Calculated properties

Ag5Mg2Li5 [C2/m] by r2SCAN => E_f -0.16 eV per atom
Bi2AuNi [P-3m1] by LDA => E_f -0.07 eV per atom
Pr2CF2 [P-3m1] by HSE06+D3 => E_f -2.41 eV per atom
FeAl (iron monoaluminide) [P4/mmm] by r2SCAN => E_f -0.20 eV per atom [experiment: FeAl (B2, Pm-3m): formation enthalpy -50 kJ/mol]
Nb3Mo2Ru [Cmmm] by r2SCAN => E_f -0.23 eV per atom
V2GaO6 [Cm] by r2SCAN+U => E_f -2.25 eV per atom
Ni7Fe [P4/mmm] by r2SCAN => E_f -0.06 eV per atom
ReIn6O12 [R-3] by r2SCAN => E_f -1.79 eV per atom